Simulation summary

| Formula | System | Method | Formed Ge-C bond length in the final state (FS) [Å] | Formed H-Si bond length in the final state (FS) [Å] |
|---|---|---|---|---|
| otherwise H-terminated 4H-SiC(0001) with bilayer steps | reaction GeH4(g) → GeH3* + H* (dissociative adsorption; GeH3 goes to the C atom and H to the Si atom) at an atom of a step's edge and the lower terrace's nearest (bare C and bare Si), 2.62 nm² cell | r2SCAN+rVV10 | 2.01 | 1.48 |